DFT results

compound  case  method  d_Cu–Cu, most-stretched bond, at σ_max [Å]  largest free-volume sphere radius at peak stress, measured to the nearest nucleus [Å]  maximum transverse slip between neighbouring atoms at the ideal strength point [Å]
Ag substituting for Cu at the Σ5 (210)[001] symmetric tilt grain boundary in fcc Cu  one Ag atom per 0.14 nm² of boundary, pulled along its normal at 0 K with the lateral lattice held, 30-site bicrystal 3.6 Å across at its narrowest with boundaries 12 Å apart, strain counted from the clean bicrystal's length  r2SCAN  3.25  2.3  0.1